Simulation summary

Compound & Case & Method & Remark & Result \\
\hline
β-Si₃N₄(0001) with NH₂ at 6.0 × 10¹⁴ cm⁻² and NH at 6.0 × 10¹⁴ cm⁻² & reaction Al-N-H* + AlMe3 → Al-N-AlMe2* + CH4 (next cycle's ligand exchange; following N-H* + AlMe3 → N-AlMe2* + CH4 and then N-AlMe2* + NH3 → N-AlMe(NH2)* + CH4 and then N-AlMe(NH2)* + NH3 → N-Al(NH2)2* + CH4; the grafted Al is bonded to one N and two NH2 of the surface), simulation box cross-sectional area: 1.50 nm2 & r²SCAN+rVV10 & not checked against measurements & adsorption energy E_ads of the reactant (negative = exothermic) -1.80 eV \\
clean (0001) surface of ruthenium & band of the up-and-down vibration of H bonded to three Ru (the lower in wavenumber of 2 such; one mode per cell) at the reacting site after the step SiH2* → SiH* + H* (earlier: SiH4 dissociates at its bond to H, then the fragment gives H to the face), computational cell 1.0 nm² in area & rev-vdW-DF2 & not checked against measurements; one H had left the Si atom beforehand, which the equation doesn't show; the product may have lower forms & I_IR per cell (E ⊥ surface) 0.1 km/mol \\
unsupported 8-cation-layer (101) slab cleaved from ferroelectric o-Hf₀.₅Zr₀.₅O₂ (Pca21) & [001] polar axis, layer-by-layer Hf/Zr ordering, biaxial strain ε = -3%, adsorbate-free & r²SCAN+rVV10 & not checked against measurements; it may have no barrier to the lower form; only metastable & distance between cation planes 7 and 8, counting from the positively polarised side 1.727 Å \\
monoclinic hafnium dioxide & Tc substituting for Hf, charge +2, spin 1/2, about C1 symmetry, nucleus: O with 1 Tc at 2.00 Å and 3 Hf at 2.22 to 2.38 Å, 2.0 Å from the atom with the most spin & PBEsol on HSE06 geometries & - & isotropic hyperfine interaction with the oxygen-17 nucleus -1.17 MHz; anisotropic ¹⁷O hyperfine coupling constant b (A∥ = a + 2b) -9.68 MHz; nuclear quadrupole coupling constant of ¹⁷O -4.63 MHz; net spin within the atom's Voronoi cell 0.054 electrons \\